Calculated properties

With SevenNet-l3i5 (machine-learned potential), we obtain for trigonal ordered Ga0.5Al0.5N(11-20) (P3m1) (film thickness 4.7 Å) a surface formation energy of 2.0 J/m2.

Calculations on trigonal Cd2ZnTe3(11-20) (P3m1) (film thickness 9.0 Å) with HSE06 yield an ionization potential of 5.8 eV.

With WC, we obtain for zincblende mercury selenide(110) (film thickness 13.1 Å) a calculated smallest direct gap of 0.412 eV. In experiments on bulk HgSe (F-43m), the band gap is 0.0 eV (zero-gap material).

Calculations on monoclinic ordered W0.75Mo0.25S1.75Te0.25 (Cm) with GLLB-SC yield a calculated smallest direct gap of 1.918 eV.